Simulation summary

Within B2GP-PLYP-D3(BJ)//ωB97X-D3(BJ), the gas-phase dissociative ionization e⁻ + Hf(NMe2)(OMe) → Hf(NMe2)⁺ + OCH3 + 2 e⁻ (remark: not checked against measurements) is found to have a thermochemical threshold Eth(0 K) of 11.06 eV. e + CF3OCF=CF2 → F + CF2OCFCF2+ + 2e (dissociative ionization, gas phase) (parent molecule: perfluoro(methyl vinyl ether)) was studied in r2SCAN-D4//ωB97X-D3(BJ), where its thermochemical threshold Eth(0 K) equals 13.25 eV. Within r2SCAN-D4//ωB97X-D3(BJ), the gas-phase dissociative ionization e⁻ + Zr(vinyl)Cl3 → Zr(vinyl)Cl2⁺ + Cl + 2 e⁻ (remark: not checked against measurements) is found to have a thermochemical threshold Eth(0 K) of 11.93 eV. H-atom loss on electron ionization of gaseous Sn(O)H (products: SnO⁺ + H + 2 e⁻) was studied in PBE0-D3(BJ)//ωB97X-D3(BJ) (remark: not checked against measurements), where its thermochemical threshold Eth(0 K) equals 10.30 eV. the gas-phase dissociative ionization e⁻ + Ru(allyl)2(CO) → Ru(allyl)2⁺ + CO + 2 e⁻ was studied in r2SCAN-D4//ωB97X-D3(BJ) (remark: not checked against measurements), where its thermochemical threshold Eth(0 K) equals 8.75 eV. the gas-phase DEA reaction RuOCl + e⁻ → RuO⁻ + Cl was studied in PBE0-D3(BJ)//ωB97X-D3(BJ) (remark: not checked against measurements; a ground state's spin is unsure), where its thermochemical threshold Eth(0 K) equals 2.43 eV. the gas-phase DEA reaction NbI5 + e⁻ → NbI4⁻ + I was studied in r2SCAN-D4//ωB97X-D3(BJ) (remark: not checked against measurements), where its thermochemical threshold Eth(0 K) equals -1.41 eV. Within CCSD(T)//ωB97X-D3(BJ), H-atom loss on electron ionization of gaseous RhH(CO) (products: Rh(CO)⁺ + H + 2 e⁻) (remark: not checked against measurements; some of this molecule's thresholds have a large triples correction) is found to have a thermochemical threshold Eth(0 K) of 10.74 eV. Within CCSD(T)//ωB97X-D3(BJ), the gas-phase dissociative ionization e⁻ + GaMe2F → GaMeF⁺ + CH3 + 2 e⁻ (remark: not checked against measurements) is found to have a thermochemical threshold Eth(0 K) of 10.55 eV. Within B2GP-PLYP-D3(BJ)//ωB97X-D3(BJ), the formation of the Ti(OH)3⁺/Cl⁻ ion pair in electron collisions with free TiCl(OH)3 molecules (remark: not checked against measurements) is found to have a thermochemical threshold Eth(0 K) of 8.03 eV. the dissociation of an isolated InHBr2 molecule into InHBr and Br⁻ upon capture of a free electron was studied in PBE0-D3(BJ)//ωB97X-D3(BJ) (remark: not checked against measurements), where its thermochemical threshold Eth(0 K) equals 0.10 eV. Within B2GP-PLYP-D3(BJ)//ωB97X-D3(BJ), electron-impact ion-pair formation from gas-phase InCl2(AsH3) producing InCl2⁻ and AsH3⁺ (remark: not checked against measurements) is found to have a thermochemical threshold Eth(0 K) of 6.72 eV. the gas-phase dissociative ionization e⁻ + Sn(OtBu)2 → Sn(OtBu)⁺ + OtBu + 2 e⁻ was studied in ωB97M-V//ωB97X-D3(BJ) (remark: not checked against measurements), where its thermochemical threshold Eth(0 K) equals 9.80 eV. the gas-phase ion-pair formation e⁻ + Hf(O)H2 → HfH2⁺ + O⁻ + e⁻ was studied in B2GP-PLYP-D3(BJ)//ωB97X-D3(BJ) (remark: not checked against measurements), where its thermochemical threshold Eth(0 K) equals 13.63 eV. Within ωB97M-V//ωB97X-D3(BJ), the gas-phase electron-impact dissociative ionization e + HfCl(OH)3 → HfCl(OH)2⁺ + OH + 2e (remark: not checked against measurements) is found to have a thermochemical threshold Eth(0 K) of 12.57 eV. the gas-phase dissociative ionization e⁻ + IrFCl3 → IrFCl2⁺ + Cl + 2 e⁻ was studied in B2GP-PLYP-D3(BJ)//ωB97X-D3(BJ) (remark: not checked against measurements; a ground state's spin is unsure), where its thermochemical threshold Eth(0 K) equals 12.09 eV.